Calculated properties

Q: What does LAK give for HfWS4 [#12] (on the lattice of HfTiS4)?
A: The near-Fermi-level density of states (DOS, window half-width ≈ 0.2 eV) is 0.597 states/eV per atom.